Q: What does RPBE//rev-vdW-DF2 give for CH3C(CH2)CHC(CH3)CH2O* → CH3C(CH)CHC(CH3)CH2O* + H* on Ru(0001) (remark: not checked against measurements)?
A: The energy change of the surface reaction, each species adsorbed on its own is -0.54 eV.

Task: estimate the r²SCAN+rVV10 result for the reaction N-H* + RuO4 → N-RuO3(OH)* on (101)-oriented α-cristobalite SiO2 capped with 4.9 NH2 per nm² of surface (1.63 nm² cell) (remark: not checked against measurements; the slab has a lower form; the surface is metastable, as it has a lower form).
Answer: energy change from isolated reactants to adsorbed products, surface annealed 0.32 eV

Q: What does r²SCAN+rVV10 give for the reaction Mo(PhEt)2 → C16H19Mo* + H* (by C-H scission; Mo(PhEt)2 = bis(ethylbenzene)molybdenum) at a full inhibitor layer of aniline (bound by aniline → C6H6N* + ½ H2; 2.6 per nm²) on bare Mo(110) (1.54 nm² cell) (remark: not checked against measurements; a spectator ligand has slipped on or left its metal; a structure isn't fully relaxed; other bonds change too; the inhibitors move aside, over an unknown barrier)?
A: The reaction energy from the separated reactants to the adsorbed products is -0.01 eV.

Q: What does optB88-vdW//rev-vdW-DF2 give for the reaction CNH* → NH* + C* on Co(0001) (remark: not checked against measurements)?
A: The energy change of the surface reaction, each species adsorbed on its own is -0.23 eV.

Task: estimate the optB88-vdW//rev-vdW-DF2 result for COH* dissociation into OH* and C* on Ir(111) (remark: not checked against measurements).
Answer: energy change of the surface reaction, each species adsorbed on its own 0.81 eV

Task: estimate the r²SCAN+rVV10//rev-vdW-DF2 result for the reaction CH3CHCH2* → CH3CHCH* + H* on Si-terminated CoSi2(111) (remark: not checked against measurements).
Answer: energy change of the surface reaction, each species adsorbed on its own -0.42 eV

Q: What does optB88-vdW//rev-vdW-DF2 give for the elementary step CH2NH2* + * → CHNH2* + H* on tetragonal MoSi2(112) with Si termination (remark: not checked against measurements; the surface itself rearranges)?
A: The energy change of the surface reaction, each species adsorbed on its own is 0.30 eV.

Q: What does HSE06-D3(BJ)//r²SCAN+rVV10 give for the reaction [C6H4N3]* + HfCl4 → Cl* + [C6H4N3]HfCl3 at a full inhibitor layer of benzotriazole (bound by benzotriazole + NH2* → C6H4N3* + NH3; 3.4 per nm²), less one molecule per cell, on amorphous Si3N4 with surface densities of 4.3 NH2 and 4.3 NH per nm² (1.16 nm² cell) (remark: not checked against measurements; its edge-sharing tetrahedra may be unusually reactive; one patch of a glass that a learned potential made; the slab has a lower form)?
A: The reaction energy from the separated reactants to the adsorbed products is -1.18 eV and the overall reaction energy, separated reactants to separated products is 0.24 eV.

Q: What does optB88-vdW//rev-vdW-DF2 give for the reaction CH3CHC* → CH2CHC* + H* on Ni(111) (remark: not checked against measurements)?
A: The energy change of the surface reaction, each species adsorbed on its own is 0.22 eV.

Task: estimate the r²SCAN+rVV10//rev-vdW-DF2 result for CH2NC(CH3)NC* → CHNC(CH3)NC* + H* on Rh(111) (remark: not checked against measurements; the slab's lower magnetic state isn't used).
Answer: energy change of the surface reaction, each species adsorbed on its own -0.35 eV

Q: What does r²SCAN+rVV10//rev-vdW-DF2 give for the reaction Al(dmap)(CH3)2* → Al(dmap)(CH3)* + CH3* on Al/Ni-terminated NiAl(110) (dmap: 1-dimethylamino-2-propoxide) (remark: this method puts whole depositions too far uphill)?
A: The energy change of the surface reaction, each species adsorbed on its own is -0.37 eV.

Q: What does rev-vdW-DF2 give for H atom transfer from adsorbed CHCHCHCH to the Si-terminated C54-TiSi2(111) surface, leaving CHCHCHC* (remark: not checked against measurements; the surface itself rearranges)?
A: The energy change of the surface reaction, each species adsorbed on its own is 0.15 eV.

Q: What does HSE06-D3(BJ)//r²SCAN+rVV10 give for the reaction Mo(cht)(CO)3 → Mo(cht)(CO)2* + CO (Mo(cht)(CO)3 = tricarbonyl(cycloheptatriene)molybdenum) on Si(100) (2×1) reconstructed surface with every dimer atom capped by one H (1.18 nm² cell) (remark: not checked against measurements)?
A: The reaction energy from the separated reactants to the adsorbed products is 0.22 eV, the overall reaction energy, separated reactants to separated products is 0.36 eV and the energy of desorption of the volatile product is 0.14 eV.

Q: What does optB88-vdW//r²SCAN+rVV10 give for the reaction MoCp2H2 → C10H11Mo* + H* (by C-H scission; MoCp2H2 = bis(cyclopentadienyl)dihydridomolybdenum) on clean Cu(111) (0.88 nm² cell) (remark: not checked against measurements)?
A: The reaction energy from the separated reactants to the adsorbed products is -1.09 eV.

Q: What does optB88-vdW//rev-vdW-DF2 give for the reaction cyclo[CH2CH2CH2CH2CHCH]* → cyclo[CH2CH2CH2CHCHCH]* + H* on Al-terminated γ-TiAl(110) (remark: not checked against measurements)?
A: The energy change of the surface reaction, each species adsorbed on its own is -0.14 eV.

Task: estimate the optB88-vdW//rev-vdW-DF2 result for the reaction Ru(acac)* → Ru(CH3C(O)CC(CH3)O)* + H* on Ru/Si-terminated CsCl-type RuSi(110) (acac: acetylacetonate) (remark: this method puts whole depositions too far uphill).
Answer: energy change of the surface reaction, each species adsorbed on its own 0.28 eV